Simulation summary

Crystal	Theory	Remark	Result
single lead adatom on a bare AlN(10-10) surface	r2SCAN+rVV10	-	distance to the nearest N atom (at the easiest hop's saddle) 2.32 Å; height above the clean surface's outermost atom (at the easiest hop's saddle) 1.99 Å; Bader charge (at the easiest hop's saddle) 0.24 e; magnitude of its Hirshfeld spin moment (at the easiest hop's saddle) 0.00 μB
a single Co adatom on Co(0001) with a quarter monolayer of N	RPBE	the added element's arrangement is assumed	distance to the nearest N atom (at the easiest hop's saddle) 1.77 Å; height above the clean surface's outermost atom (at the easiest hop's saddle) 0.80 Å; Bader charge (at the easiest hop's saddle) 0.41 e; magnitude of its Hirshfeld spin moment (at the easiest hop's saddle) 1.55 μB
single tantalum adatom on a bare GaN(10-10) surface	r2SCAN+rVV10	the adatom is metastable, as it's lower once it enters or rearranges the surface	distance to the nearest N atom (at its lowest site) 1.92 Å; height above the clean surface's outermost atom (at its lowest site) 1.23 Å; Bader charge (at its lowest site) 1.57 e; magnitude of its Hirshfeld spin moment (at its lowest site) 0.87 μB